According to GGA-PBEsol, tetragonal LiZn2AlO4 [I-42m] has an average volume per atom of 10.9 A^3/atom.